Computed values

With DFT-HSE06, we obtain for the (010) ordered Mg₀.₅Cd₀.₂₅Zn₀.₂₅S surface (No. 8) (6.0 Å thin film) an ionization energy of 6.84 eV.

With HISS, we obtain for the (100) KAg₂VO₄ surface (No. 121) (8.7 Å thin film) an ionization energy of 6.68 eV.

With optB88-vdW, we obtain for the (100) α-LiNbWO₆ surface (9.4 Å thin film) an ionization energy of 7.76 eV.

With DFT-HSE06, we obtain for the (100) Zn₆S₅Te surface (No. 5) (11.6 Å thin film) an ionization energy of 6.25 eV.

Calculations on a sheet of ordered In₀.₅Ga₀.₅Se (No. 51) (2-layer slab) with rVV10 yield an ionization energy of 5.65 eV.

Calculations on the (010) alpha-LiN₃ surface (6.6 Å thin film) with TASK yield an ionization energy of 6.27 eV.

With DFT-r2SCAN, we obtain for the (112̄0) LiBaAlF₆ surface (No. 149) (10.3 Å thin film) an ionization energy of 8.29 eV.

With DFT-HSE06, we obtain for a sheet of Sr₂SeBr₂ an ionization energy of 7.34 eV.

With MGGAC, we obtain for the (010) Mg₃Se₂Te surface (No. 9) (19.4 Å thin film) an ionization energy of 6.70 eV.

With DFT-PBEsol, we obtain for the (100) RbKS surface (No. 62) (12.2 Å thin film) an ionization energy of 2.59 eV.

With DFT-HSE06, we obtain for the (111) CdO surface (No. 223) (5.4 Å thin film) an ionization energy of 6.47 eV.

Calculations on the (101) SrAl₂Te₄ surface (No. 125) (7.7 Å thin film) with DFT (LDA) yield an ionization energy of 5.38 eV.